crystal & case & theory & remark & result \\
\hline
aqueous cleavage of the Si-N bond of SiCl(OH)2-NHSiH3 (a cluster model of nitride with leftover Cl) by water (helped by H3PO4) & 3 additional explicit water molecules, 1 M etchant, associative mechanism & ωB97M-V/SMD//B3LYP-D4 & this method missed its lab check; the change with temperature is unreliable; ωB97M-V's Si-N barriers are far below those from measured etch rates & overall free-energy barrier ΔG‡ (80 °C, largest climb from the reactants or any earlier minimum) 61.0 kJ/mol; log10 of the per-bond transition state theory rate in s⁻¹ at 80 °C in 1 M etchant 3.8; overall free-energy barrier ΔG‡ (160 °C, largest climb from the reactants or any earlier minimum) 78.8 kJ/mol; log10 of the per-bond transition state theory rate in s⁻¹ at 160 °C in 1 M etchant 3.4 \\
Si-N cleavage reaction in silicon nitride wet etching by aqueous OH⁻ (model cluster Si(NH2)2F-NHSiH3) & 4 additional explicit water molecules, 1 M etchant, associative mechanism & ωB97M-V/SMD//B3LYP-D4 & this method missed its lab check; the change with temperature is unreliable; ωB97M-V's Si-N barriers are far below those from measured etch rates & overall free-energy barrier ΔG‡ (80 °C, largest climb from the reactants or any earlier minimum) 63.2 kJ/mol; log10 of the per-bond transition state theory rate in s⁻¹ at 80 °C in 1 M etchant 3.5 \\
the aqueous cleavage of the Si-Si bond of Si(SiH3)2(OH)-SiH3 (a cluster model of silicon) by NH2O⁻ & 3 further explicit waters, etchant at 1 mol/L, associative path & ωB97M-V/SMD//B3LYP-D4 & this method missed its lab check; the change with temperature is unreliable & overall free-energy barrier ΔG‡ (80 °C, largest climb from the reactants or any earlier minimum) 36.2 kJ/mol; log10 of the per-bond transition state theory rate in s⁻¹ at 80 °C in 1 M etchant 7.5 \\
Si–O bond breaking by OH⁻(aq) in the Si(OH)3-OB(OH)2 cluster model of borosilicate glass & 3 additional explicit water molecules, 1 M etchant, associative mechanism & ωB97M-V/SMD//B3LYP-D4 & this method missed its lab check; the change with temperature is unreliable & overall free-energy barrier ΔG‡ (80 °C, largest climb from the reactants or any earlier minimum) 57.5 kJ/mol; log10 of the per-bond transition state theory rate in s⁻¹ at 80 °C in 1 M etchant 4.4 \\
acid hydrolysis of the In–O bond in the In2O3 cluster model In(OH)F(H2O)-OIn(OH)2(H2O) by aqueous H3O⁺ & 3 extra explicit H2O, [etchant] = 1 M, hydrolysis pathway & ωB97M-V/SMD//B3LYP-D4 & this method missed its lab check; the change with temperature is unreliable; the metal has fewer neighbors than in many solids, so may react far more easily than its film; the metal may hold too few waters; ωB97M-V's barriers on metals are below measured ones; forms with a further bridge, which can be much lower, were left out & overall free-energy barrier ΔG‡ (80 °C, largest climb from the reactants or any earlier minimum) 60.4 kJ/mol; log10 of the per-bond transition state theory rate in s⁻¹ at 80 °C in 1 M etchant 3.9; overall free-energy barrier ΔG‡ (160 °C, largest climb from the reactants or any earlier minimum) 63.0 kJ/mol; log10 of the per-bond transition state theory rate in s⁻¹ at 160 °C in 1 M etchant 5.4 \\
aqueous cleavage of the Si-F bond of Si(OH)3-F by water (helped by F⁻) & 3 additional explicit water molecules, 1 M etchant, associative mechanism & ωB97M-V/SMD//B3LYP-D4 & this method missed its lab check; the change with temperature is unreliable & overall free-energy barrier ΔG‡ (80 °C, largest climb from the reactants or any earlier minimum) 66.8 kJ/mol; log10 of the per-bond transition state theory rate in s⁻¹ at 80 °C in 1 M etchant 3.0 \\
the aqueous oxidation of the Ge-Si bond of GeH2(SiH3)-SiH3 (a cluster model of SiGe) by peracetic acid & 3 further explicit waters, etchant at 1 mol/L, one-step oxidation & ωB97M-V/SMD//B3LYP-D4 & this method missed its lab check; the change with temperature is unreliable; ωB97M-V's barriers for Ge and SiGe are far above those from measured etch rates & overall free-energy barrier ΔG‡ (80 °C, largest climb from the reactants or any earlier minimum) 123.3 kJ/mol; log10 of the per-bond transition state theory rate in s⁻¹ at 80 °C in 1 M etchant -5.4 \\
aqueous Si-N bond rupture in the Si(OSiH3)2(OH)-NHSiH3 cluster model of Si oxynitride with HF2⁻ as the etching species & 3 additional explicit water molecules, 1 M etchant, associative mechanism & ωB97M-V/SMD//B3LYP-D4 & this method missed its lab check; the change with temperature is unreliable; a lower path may exist; ωB97M-V's Si-N barriers are far below those from measured etch rates & overall free-energy barrier ΔG‡ (80 °C, largest climb from the reactants or any earlier minimum) 66.2 kJ/mol; log10 of the per-bond transition state theory rate in s⁻¹ at 80 °C in 1 M etchant 3.1 \\
aqueous GeH(GeH3)F–H + F⁻ reaction (Ge–H scission, cluster model of germanium) & 3 additional explicit water molecules, 1 M etchant, associative mechanism & ωB97M-V/SMD//B3LYP-D4 & this method missed its lab check; the change with temperature is unreliable; a lower path may exist; ωB97M-V's barriers for Ge and SiGe are far above those from measured etch rates & overall free-energy barrier ΔG‡ (80 °C, largest climb from the reactants or any earlier minimum) 174.1 kJ/mol; log10 of the per-bond transition state theory rate in s⁻¹ at 80 °C in 1 M etchant -12.9 \\
Si–H bond oxidation by peracetic acid (PAA) in water for the Si(GeH3)2(OH)-H cluster model of SiGe & stepwise oxidative pathway, 1 M etchant, 3 added explicit waters & ωB97M-V/SMD//B3LYP-D4 & this method missed its lab check; the change with temperature is unreliable & overall free-energy barrier ΔG‡ (80 °C, largest climb from the reactants or any earlier minimum) 112.0 kJ/mol; log10 of the per-bond transition state theory rate in s⁻¹ at 80 °C in 1 M etchant -3.7 \\
the aqueous cleavage of the Si-Ge bond of SiH2(OH)-Ge(SiH3)3 (a cluster model of SiGe) by HF & 3 further explicit waters, etchant at 1 mol/L, associative path & ωB97M-V/SMD//B3LYP-D4 & this method missed its lab check; the change with temperature is unreliable; ωB97M-V's barriers for Ge and SiGe are far above those from measured etch rates & overall free-energy barrier ΔG‡ (80 °C, largest climb from the reactants or any earlier minimum) 64.2 kJ/mol; log10 of the per-bond transition state theory rate in s⁻¹ at 80 °C in 1 M etchant 3.4 \\
aqueous Si(NHSiH3)(OSiH3)(OH)-OSiH3 + H3PO4 reaction (Si–O cleavage, silicon oxynitride cluster model) & 3 additional explicit water molecules, 1 M etchant, associative mechanism & ωB97M-V/SMD//B3LYP-D4 & this method missed its lab check; the change with temperature is unreliable & overall free-energy barrier ΔG‡ (80 °C, largest climb from the reactants or any earlier minimum) 79.0 kJ/mol; log10 of the per-bond transition state theory rate in s⁻¹ at 80 °C in 1 M etchant 1.2; overall free-energy barrier ΔG‡ (160 °C, largest climb from the reactants or any earlier minimum) 98.0 kJ/mol; log10 of the per-bond transition state theory rate in s⁻¹ at 160 °C in 1 M etchant 1.1 \\
the aqueous oxidation of the Si-Si bond of SiH2-SiH2 in the ring SiH2(SiH2)3 (a cluster model of amorphous silicon) by H2O2 & 3 further explicit waters, etchant at 1 mol/L, one-step oxidation & ωB97M-V/SMD//B3LYP-D4 & this method missed its lab check; the change with temperature is unreliable & overall free-energy barrier ΔG‡ (80 °C, largest climb from the reactants or any earlier minimum) 126.0 kJ/mol; log10 of the per-bond transition state theory rate in s⁻¹ at 80 °C in 1 M etchant -5.8 \\
Zr–O scission by 2 HF(aq) in the Zr(OH)3-OZr(OH)3 cluster representing ZrO2 & pathway with the new ligand coordinating to the metal first, 3 additional explicit waters, preformed etchant complex at 1 mol/L & ωB97M-V/SMD//B3LYP-D4 & this method missed its lab check; the change with temperature is unreliable; the metal has fewer neighbors than in many solids, so may react far more easily than its film; the metal may hold too few waters; ωB97M-V's barriers on metals are below measured ones; forms with a further bridge, which can be much lower, were left out & overall free-energy barrier ΔG‡ (80 °C, largest climb from the reactants or any earlier minimum) 57.8 kJ/mol; log10 k (Eyring, per bond, k in s⁻¹, 80 °C, 1 M preassociated etchant) 4.3 \\
cleavage of the Si–Si bond in the Si cluster model SiH(SiH3)(OH)-SiH3 by HF in water & 3 additional explicit water molecules, 1 M etchant, associative mechanism & ωB97M-V/SMD//B3LYP-D4 & this method missed its lab check; the change with temperature is unreliable & overall free-energy barrier ΔG‡ (80 °C, largest climb from the reactants or any earlier minimum) 94.0 kJ/mol; log10 of the per-bond transition state theory rate in s⁻¹ at 80 °C in 1 M etchant -1.0 \\
F⁻-mediated aqueous-phase reaction of H2O with the silicon cluster model SiH(SiH3)2-SiH3 that breaks the Si–Si bond & 3 additional explicit water molecules, 1 M etchant, associative mechanism & ωB97M-V/SMD//B3LYP-D4 & this method missed its lab check; the change with temperature is unreliable & overall free-energy barrier ΔG‡ (80 °C, largest climb from the reactants or any earlier minimum) 133.3 kJ/mol; log10 of the per-bond transition state theory rate in s⁻¹ at 80 °C in 1 M etchant -6.8 \\
GeH2(SiH3)–SiH3 + H2O (aqueous Ge–Si cleavage assisted by H3PO4, SiGe cluster model) & direct mechanism with no adduct intermediate, 3 additional explicit waters, etchant concentration 1 mol/L & ωB97M-V/SMD//B3LYP-D4 & this method missed its lab check; the change with temperature is unreliable; ωB97M-V's barriers for Ge and SiGe are far above those from measured etch rates & overall free-energy barrier ΔG‡ (80 °C, largest climb from the reactants or any earlier minimum) 217.4 kJ/mol; log10 of the per-bond transition state theory rate in s⁻¹ at 80 °C in 1 M etchant -19.3; overall free-energy barrier ΔG‡ (160 °C, largest climb from the reactants or any earlier minimum) 232.3 kJ/mol; log10 of the per-bond transition state theory rate in s⁻¹ at 160 °C in 1 M etchant -15.1 \\
aqueous-phase Ge–H bond cleavage by H2O in a GeH(GeH3)F–H cluster representing germanium & 3 additional explicit water molecules, pure water, associative mechanism & ωB97M-V/SMD//B3LYP-D4 & this method missed its lab check; the change with temperature is unreliable; ωB97M-V's barriers for Ge and SiGe are far above those from measured etch rates & overall free-energy barrier ΔG‡ (80 °C, largest climb from the reactants or any earlier minimum) 151.9 kJ/mol; log10(k_Eyring/s⁻¹) per bond at 80 °C in pure water -9.6; overall free-energy barrier ΔG‡ (160 °C, largest climb from the reactants or any earlier minimum) 165.8 kJ/mol; log10(k_Eyring/s⁻¹) per bond at 160 °C in pure water -7.0 \\
aqueous cleavage of the Si-O bond of SiH2(SiH3)-OH (a cluster model of silicon) by F⁻ & 3 additional explicit water molecules, 1 M etchant, associative mechanism & ωB97M-V/SMD//B3LYP-D4 & this method missed its lab check; the change with temperature is unreliable; rough, as its top isn't a saddle & overall free-energy barrier ΔG‡ (80 °C, largest climb from the reactants or any earlier minimum) 92.4 kJ/mol; log10 of the per-bond transition state theory rate in s⁻¹ at 80 °C in 1 M etchant -0.8 \\
the aqueous cleavage of the Si-O bond of Si(CH3)(OH)2-OSiH3 (a cluster model of a low-k organosilicate) by HO2⁻ (keeping its O-O bond) & 3 further explicit waters, etchant at 1 mol/L, associative path & ωB97M-V/SMD//B3LYP-D4 & this method missed its lab check; the change with temperature is unreliable & overall free-energy barrier ΔG‡ (80 °C, largest climb from the reactants or any earlier minimum) 61.6 kJ/mol; log10 of the per-bond transition state theory rate in s⁻¹ at 80 °C in 1 M etchant 3.8 \\
the aqueous oxidation of the Si-Sb bond of SiH2(OH)-SbH2 (a cluster model of antimony-doped silicon) by peracetic acid & 3 further explicit waters, etchant at 1 mol/L, multistep oxidation & ωB97M-V/SMD//B3LYP-D4 & this method missed its lab check; the change with temperature is unreliable; B3LYP-D4 and ωB97M-V disagree, so the saddle may be misplaced & overall free-energy barrier ΔG‡ (80 °C, largest climb from the reactants or any earlier minimum) 100.5 kJ/mol; log10 of the per-bond transition state theory rate in s⁻¹ at 80 °C in 1 M etchant -2.0 \\
the aqueous cleavage of the Si-O bond of SiF3-OPO(OH)2 (a cluster model of phosphosilicate glass) by HF2⁻ & 3 further explicit waters, etchant at 1 mol/L, associative path & ωB97M-V/SMD//B3LYP-D4 & this method missed its lab check; the change with temperature is unreliable & overall free-energy barrier ΔG‡ (80 °C, largest climb from the reactants or any earlier minimum) 30.3 kJ/mol; log10 of the per-bond transition state theory rate in s⁻¹ at 80 °C in 1 M etchant 8.4 \\
the aqueous oxidation of the Si-P bond of SiH2(OH)-PH2 (a cluster model of phosphorus-doped silicon) by HO2⁻ & 3 further explicit waters, etchant at 1 mol/L, multistep oxidation & ωB97M-V/SMD//B3LYP-D4 & this method missed its lab check; the change with temperature is unreliable & overall free-energy barrier ΔG‡ (80 °C, largest climb from the reactants or any earlier minimum) 49.2 kJ/mol; log10 of the per-bond transition state theory rate in s⁻¹ at 80 °C in 1 M etchant 5.6 \\
aqueous cleavage of the Zn-O bond of Zn(OH)(H2O)2-OGa(OH)2(H2O) (a cluster model of an oxide of In, Ga, Zn or Sn, such as IGZO or ITO) by oxalic acid & pathway with the entering group first bound to the metal, at 1 M etchant with 3 more explicit waters & ωB97M-V/SMD//B3LYP-D4 & this method missed its lab check; the change with temperature is unreliable; the metal has fewer neighbors than in many solids, so may react far more easily than its film; the metal may hold too few waters; ωB97M-V's barriers on metals are below measured ones; forms with a further bridge, which can be much lower, were left out & overall free-energy barrier ΔG‡ (80 °C, largest climb from the reactants or any earlier minimum) 29.0 kJ/mol; log10 of the per-bond transition state theory rate in s⁻¹ at 80 °C in 1 M etchant 8.6 \\
the aqueous cleavage of the Si-O bond of SiF3-OSi(OH)F2 (a cluster model of SiO2) by H3PO4 & 3 further explicit waters, etchant at 1 mol/L, associative path & ωB97M-V/SMD//B3LYP-D4 & this method missed its lab check; the change with temperature is unreliable & overall free-energy barrier ΔG‡ (80 °C, largest climb from the reactants or any earlier minimum) 48.8 kJ/mol; log10 of the per-bond transition state theory rate in s⁻¹ at 80 °C in 1 M etchant 5.6; overall free-energy barrier ΔG‡ (160 °C, largest climb from the reactants or any earlier minimum) 67.9 kJ/mol; log10 of the per-bond transition state theory rate in s⁻¹ at 160 °C in 1 M etchant 4.8 \\
reaction Si(OH)3-OGa(OH)2(H2O) + H3PO4 (aqueous Si–O cleavage, Ga silicate cluster model) & 3 additional explicit water molecules, 1 M etchant, associative mechanism & ωB97M-V/SMD//B3LYP-D4 & this method missed its lab check; the change with temperature is unreliable; the metal has fewer neighbors than in many solids, so may react far more easily than its film; the metal may hold too few waters; forms with a further bridge, which can be much lower, were left out & overall free-energy barrier ΔG‡ (80 °C, largest climb from the reactants or any earlier minimum) 67.6 kJ/mol; log10 of the per-bond transition state theory rate in s⁻¹ at 80 °C in 1 M etchant 2.9; overall free-energy barrier ΔG‡ (160 °C, largest climb from the reactants or any earlier minimum) 81.3 kJ/mol; log10 of the per-bond transition state theory rate in s⁻¹ at 160 °C in 1 M etchant 3.2 \\
cleavage of the Si–Si bond in the Si cluster model Si(SiH3)(OH)2-SiH3 by HCl in water & explicit solvation by 3 extra waters, 1 molar etchant in preassociated form, direct channel, not via an adduct & ωB97M-V/SMD//B3LYP-D4 & this method missed its lab check; the change with temperature is unreliable & overall free-energy barrier ΔG‡ (80 °C, largest climb from the reactants or any earlier minimum) 115.5 kJ/mol; log10 k (Eyring, per bond, k in s⁻¹, 80 °C, 1 M preassociated etchant) -4.2 \\
aqueous cleavage of the Si-O bond of Si(CH(CH3)2)(OH)2-OSiH3 (a cluster model of a low-k film or a silane's monolayer) by HF with H3O⁺ & 3 additional explicit water molecules, 1 M preassociated etchant, associative pathway & ωB97M-V/SMD//B3LYP-D4 & this method missed its lab check; the change with temperature is unreliable & overall free-energy barrier ΔG‡ (80 °C, largest climb from the reactants or any earlier minimum) 78.5 kJ/mol; log10 k (Eyring, per bond, k in s⁻¹, 80 °C, 1 M preassociated etchant) 1.3 \\
aqueous oxidation of the Si-P bond of SiH2(OH)-PH2 (a cluster model of phosphorus-doped silicon) by H2O2 & stepwise oxidative pathway, 1 M etchant, 3 added explicit waters & ωB97M-V/SMD//B3LYP-D4 & this method missed its lab check; the change with temperature is unreliable; leaves out a competing branch in which the oxidant splits & overall free-energy barrier ΔG‡ (80 °C, largest climb from the reactants or any earlier minimum) 116.4 kJ/mol; log10 of the per-bond transition state theory rate in s⁻¹ at 80 °C in 1 M etchant -4.4 \\
acid hydrolysis of the Ga–O bond in the Ga2O3 cluster model GaF2(H2O)-OGa(OH)2(H2O) by aqueous H3O⁺ & 3 extra explicit H2O, [etchant] = 1 M, hydrolysis pathway & ωB97M-V/SMD//B3LYP-D4 & this method missed its lab check; the change with temperature is unreliable; the metal has fewer neighbors than in many solids, so may react far more easily than its film; the metal may hold too few waters; ωB97M-V's barriers on metals are below measured ones; forms with a further bridge, which can be much lower, were left out & overall free-energy barrier ΔG‡ (80 °C, largest climb from the reactants or any earlier minimum) 43.3 kJ/mol; log10 of the per-bond transition state theory rate in s⁻¹ at 80 °C in 1 M etchant 6.5; overall free-energy barrier ΔG‡ (160 °C, largest climb from the reactants or any earlier minimum) 45.8 kJ/mol; log10 of the per-bond transition state theory rate in s⁻¹ at 160 °C in 1 M etchant 7.4 \\
aqueous cleavage of the Si-O bond of Si(C(CH3)3)(OH)2-OSiH3 (a cluster model of a low-k film or a silane's monolayer) by OH⁻ & 3 additional explicit water molecules, 1 M etchant, associative mechanism & ωB97M-V/SMD//B3LYP-D4 & this method missed its lab check; the change with temperature is unreliable & overall free-energy barrier ΔG‡ (80 °C, largest climb from the reactants or any earlier minimum) 75.7 kJ/mol; log10 of the per-bond transition state theory rate in s⁻¹ at 80 °C in 1 M etchant 1.7 \\
GeH(SiH3)2-GeH3/F⁻ etch reaction (SiGe cluster model, Ge-Ge bond breaking, aqueous) & direct mechanism with no adduct intermediate, 3 additional explicit waters, etchant concentration 1 mol/L & ωB97M-V/SMD//B3LYP-D4 & this method missed its lab check; the change with temperature is unreliable; ωB97M-V's barriers for Ge and SiGe are far above those from measured etch rates & overall free-energy barrier ΔG‡ (80 °C, largest climb from the reactants or any earlier minimum) 173.7 kJ/mol; log10 of the per-bond transition state theory rate in s⁻¹ at 80 °C in 1 M etchant -12.8 \\